Simulation summary

| Compound | Case | Method | Remark | Length of the O atom's shortest bond, to Ga (charge state 0) [Å] |
|---|---|---|---|---|
| an N dangling bond (backed by three Ga) with O in place of the N near the interface of Si3N4 on the polar faces of GaN | 1.0 Å into the GaN from interface 2, the N face, (000-1), of GaN against Si3N4 | HSE | one site in one model | 1.879 |